When diffusion of the pair of substitutional Cl and a vacancy on Si sites along the coincidence interface of tetragonal MoSi2(110) with N-terminated TiN(111) (matched at 4:9 surface cells, rotated by 0.1°, TiN strained by 0.9% and 0.6%) is calculated with r2SCAN meta-GGA (remark: this method missed its lab check; an idealized interface), the segregation energy relative to the same defect in bulk MoSi2 (negative = favourable) is -3.03 eV.